Calculated properties

* CdMe2 adsorbed on bare Cu(111), molecular adsorption, coverage 1.14 nm⁻²: r2SCAN+rVV10 (remark: at best metastable, as a reacted form is lower in r2SCAN+rVV10) shortest Cd_ads–Cu_surf bond distance 2.76 Å, maximum adsorption-induced Cd–C bond length change 0.056 Å